Calculated properties

NiGeF6 (space group R-3) by r²SCAN+U → Neel temperature 1.8 K, mean field temperature 3.0 K, Curie Weiss temperature -4.4 K, magnon bandwidth 0.96 meV, fastest magnon speed 0.64 km/s, slowest magnon speed 0.17 km/s